Simulation summary

## BaN3Cl(010) surface [P21/m], film thickness 6.7 Å
PBEsol+D3 results
remark: doubtful: it includes the strain energy of another functional's geometry
surface energy γ: 0.50 J m-2

## InCuSTe [Cc]
HSE03 results
electron band mass: 0.11 m_0

## Au3AgGeSb3 [Pm-3m]
PET-OMat-S (machine-learned potential) results
G_Hill: 12.21 GPa
Young's modulus (Voigt–Reuss–Hill average): 34.75 GPa
C11: 135.6 GPa
C12: 45.52 GPa
C44: 2.91 GPa
maximum zone-centre vibrational frequency of the computational cell: 138.6 1/cm

## HfAgCuIn intermetallic [F-43m], (110) slab, film thickness 9.2 Å
PET-OMAD-S (machine-learned potential) results
surface energy γ: 1.26 J m-2